1. bare, unpassivated (001) surface of the monoclinic polymorph of HfO2, Si atom (in F3Si; bonded to 3 F, and to O of the surface) of reacted SiF4 (split into F3Si (on Hf and O) and F (on Hf)), surface concentration Γ = 0.95 nm⁻²: PBEsol ΔSCF on r2SCAN+rVV10 geometries (remark: its lab check passed, but had no case like this; the surface is metastable, as it has a lower form; other products may be lower) EB(Si 2p3/2) (adsorbate-free surface E_vac = 0, calibrated to one experimental line) 110.03 eV
2. non-crystalline Ta2O5 carrying 4.7 OH per nm² of surface, Si atom (in ClH2Si; bonded to 2 H and Cl, and to O of the surface) of reacted SiH2Cl2 (split into ClH2Si (on O) and Cl (on Ta)), surface concentration Γ = 0.79 nm⁻²: r2SCAN ΔSCF on r2SCAN+rVV10 geometries (remark: its lab check passed, but had no case like this; one small patch, and a learned potential made the glass; the surface is metastable, as it has a lower form; other products may be lower) EB(Si 2p3/2) (adsorbate-free surface E_vac = 0, calibrated to one experimental line) 106.71 eV